Simulation summary

| crystal | system | method | remark | core-level O 1s binding-energy shift (relative to the same atom without the defect) [eV] |
|---|---|---|---|---|
| HfO2/SiO2 on a (001)-oriented silicon substrate | O atom (bonded to 2 Si at 1.65 to 1.66 Å with an angle of 142°; 5.8 Å from the defect's centre; 0.1 Å into the Si from the Si/SiO2 interface at the channel's upper face) at interstitial H (charge 0; spin moment 1 μB; 1.4 Å into the amorphous SiO2 from the Si/SiO2 interface at the channel's upper face) in a stack | r2SCAN ΔSCF on HSE06 geometries | atoms' shifts narrowly missed their lab check; one small model of the interface; the mean of any spin-split line | 0.00 |